Crystal & Symmetry & System & Theory & ⁷³Ge quadrupolar coupling constant [MHz] & Spin density integrated over the atom's Voronoi cell [electrons] \\
\hline
rutile germanium oxide & #136 & Ge-site vanadium, charge -1, spin 1, about D2h symmetry, nucleus: Ge with 6 O at 1.85 to 1.93 Å, 3.42 Å from the atom with the most spin, mean of 4 alike & r2SCAN on HSE06 geometries & 10.4 & 0.003 \\